Calculated properties

1. BeZnO₂(112̄0) surface [P3m1, No. 156], 5.9 Å thick film: LDA (remark: doubtful: it includes the strain energy of another functional's geometry) γ_surf 1.0 J/m^2
2. YPaO₄(110) surface [I4₁/amd, No. 141], 3.8 Å thick film: r2SCAN ionization energy 5.6 eV
3. CuPt-ordered In2AsSb [R3m], (11-20) surface, 4.4 Å film: PET-MAD-S 1.6 (machine-learned potential) γ_surf 0.4 J/m^2
4. B₂NP(112̄0) surface [R3m, No. 160], 8.7 Å thick film: HSE06@PBE ionization energy 5.2 eV
5. Na2LiAg2F5 [Imm2]: PBE+D3(BJ) (remark: doubtful: it includes the strain energy of another functional's geometry) enthalpy of mixing ΔH_mix from the Immm end members Na₃Ag₂F₅ and Li₃Ag₂F₅ 7.157 meV per atom
6. TaNb₂C₃ [P3̄m1, No. 164]: PBE average DOS within approximately ±0.2 eV of the Fermi level 0.329 states/eV per atom
7. AgAu₂(010) surface [Immm, No. 71], 4.1 Å thick film: PBEsol average distance from each atom to its closest neighbor 2.815 Å, vertical distance between the film's topmost and bottommost nuclei 2.109 Å, min. internuclear distance 2.803 Å
8. B-tantalum pentoxide, substitutional nitrogen impurity at the oxygen site (site 1 of 3), 10% N doping: LDA net spin magnetisation per cell 1 Bohr magnetons, maximum local spin moment 0.249 Bohr magnetons
9. MnCoSn₂O₆ [R3, No. 146]: rSCAN (remark: not the ground state; doubtful) average DOS within approximately ±0.4 eV of the Fermi level 0.053 states/eV per atom, spin polarization near the Fermi level 54.91 %
10. fcc aluminum(111) surface, 4.7 Å thick film: EAM (force field) γ_surf 0.9 J/m^2 [experiment: Al (fcc, Fm-3m): mean surface energy 1.1 J/m²]
11. In₂GaN₂As(010) surface [Imm2, No. 44], 5.6 Å thick film: PBEsol γ_surf 1.0 J/m^2
12. ZrHfSi₂(010) surface [P2₁/m, No. 11], 5.6 Å thick film: r2SCAN average DOS within approximately ±0.2 eV of the Fermi level 0.348 states/eV per atom
13. beta-GaAlO3 [C2/m], (100) surface, 11.9 Å film: PET-OMat-S (machine-learned potential) γ_surf 0.4 J/m^2
14. 2H-tungsten ditelluride: revTPSS electron effective mass m* 0.42 m_0
15. WSeTe [P6₃mc, No. 186]: HSE06@PBE theoretical bandgap energy 1.2 eV
16. zincblende indium antimonide(110) surface, 9.2 Å thick film: PBE E_vac − E_CBM 3.8 eV [experiment: electron affinity 4.59 eV (single crystal, (110) face, photoelectric threshold minus gap)]
17. CdMnS₂(100) surface [Pmn2₁, No. 31], 6.1 Å thick film: PBE γ_surf 0.4 J/m^2
18. Mg₃Zn₃S₅Se [P3m1, No. 156]: PBEsol unit cell dimension a 3.918 Å, lattice parameter c 19.31 Å
19. HgZn₃S₄(112̄0) surface [P3m1, No. 156], 3.9 Å thick film: PBE+D3(BJ) ionization energy 6.2 eV
20. Mn3Sn [P63/mmc]: PBEsol volume 13 Å3/atom
21. tetragonal lithium indium oxide, substitutional zinc impurity at the lithium site, 12.5% Zn doping: PBE unit cell dimension a 4.413 Å, lattice parameter c 9.550 Å, ⟨d⟩ from the doped site to its 4 NNs 2.159 Å, change in cell volume per atom 2.073 %
22. wurtzite copper(I) iodide(101̄0) surface [P6₃mc, No. 186], 14.9 Å thick film: PBE E_vac − E_CBM 3.3 eV [experiment: CuI (F-43m): electron affinity 3 eV]
23. bismuth selenochloride (BiSeCl) [Pnma, No. 62], (010) slab, 6.2 Å thick film: PBE theoretical minimum vertical band gap 1.514 eV
24. α-quartz silica, substitutional fluorine impurity at the oxygen site, 1/18 substitution: PBE lattice parameter c 5.397 Å, ⟨d⟩ from the doped site to its 2 NNs 2.095 Å, change in cell volume per atom 6.170 %
25. Li₂AuGa [F4̄3m, No. 216], neutral lithium-on-gallium antisite defect, 32 atoms/cell: r2SCAN average DOS within approximately ±0.4 eV of the Fermi level 0.280 states/eV per atom
26. Sn₄Ge₃Si₅ [Cm, No. 8], neutral germanium vacancy (next to 3 Si and 1 Sn), 36-atom supercell, referenced to the pure elements: r2SCAN (remark: doubtful: it includes the strain energy of another functional's geometry) defect formation enthalpy ΔH_f 1.9 eV
27. TiVCN [P4/mmm], (110) surface, 4.1 Å film: r2SCAN E_vac − E_F 3.2 eV
28. gallium telluride (GaTe) [R3m, No. 160], two-dimensional structure, number of layers: 2: PBE+D3(BJ) average distance from each atom to its closest neighbor 2.562 Å, thickness d from the bottommost to the topmost atom 13.33 Å, mean interlayer d-spacing 8.322 Å
29. PdAuSn₈(010) surface [C222, No. 21], 17.6 Å thick film: PBEsol average DOS within approximately ±0.2 eV of the Fermi level 0.469 states/eV per atom
30. Bi2ZnS4 [I-42d]: PBE+D3 theoretical bandgap energy 1.2 eV
31. CrMnTe₂(112̄0) surface [R3m, No. 160], 6.6 Å thick film: PBE γ_surf 0.3 J/m^2
32. Sn2GePb [P3m1], (11-20) surface, 9.2 Å film: PBE average DOS within approximately ±0.2 eV of the Fermi level 0.376 states/eV per atom